DFT results

r²SCAN predicts that Y12Ni6Ge (space group Im-3) (remark: the magnetic order is undecided) has a net magnetic moment μ of 0.08 μ_B/atom.